Computed values

compound & symmetry & case & method & remark & result & expt. \\
\hline
Nb1 O5 S1 Sn1 Ta1 & Cm, no. 8 & - & revTPSS & - & calculated energy gap 1.96 eV & - \\
Al5 Ga1 & P-6m2, no. 187 & - & SevenNet-l3i5 (machine-learned potential) & - & heat of formation 0.01 eV per atom & - \\
Co2 Mg1 Sc2 & Immm, no. 71 & at 1.5 GPa & GGA-PBEsol & without LO-TO splitting & ω$_{max}$(Γ) 345 1/cm & - \\
C1 K1 N1 & Cc, no. 9 & - & GGA-PBEsol & - & crystallographic density D$_x$ 1.594 g/cm3; average distance from each atom to its closest neighbor 1.725 Å; cell angle beta (conventional cell) 107.0 ° & C1 K1 N1 (Fm-3m): density 1.55 g/cm³ \\